cubic Tl2SiF6 was studied in HSE, where its calculated VBM–CBM gap equals 6.2 eV. Within r²SCAN, orthorhombic Li2FeCl4 [#74] is found to have a calculated VBM–CBM gap of 1.2 eV. Within HSE, BeGaBS4 [#82] is found to have a calculated VBM–CBM gap of 3.8 eV. Within r²SCAN, CoVO4 [#42] is found to have a calculated VBM–CBM gap of 0.0 eV. Within HSE, Pb2CdO2Br2 [Cmc21] is found to have a calculated VBM–CBM gap of 3.5 eV. Within r²SCAN, ScNiPtGa4 [#123] is found to have a calculated VBM–CBM gap of 0.0 eV. defect chalcopyrite CdIn2Te4 was studied in HSE06+D3, where its calculated VBM–CBM gap equals 1.7 eV. When it is measured, the band gap is 1.15 eV (293 K, indirect, unpolarized, optical absorption). Within HSE, SrAg2As2 [I4/mmm] is found to have a calculated VBM–CBM gap of 0.0 eV.